{"compound": "reaction AlI2* + CuCl* → AlClI2* + Cu* on Al/Cu-terminated θ-CuAl2(101)", "method": "rev-vdW-DF2", "remark": "the saddle is only one stage's, and another may be higher; DFT didn't follow the whole path", "Cu-Cl distance in the transition state (breaking bond) [Å]": 2.43, "Al-Cl distance in the transition state (forming bond) [Å]": 2.80, "magnitude of the transition state's imaginary frequency (rigid slab) [cm-1]": 53, "net Bader charge on the adsorbate in the transition state [e]": -1.05, "zero-point correction to the forward barrier [eV]": -0.01}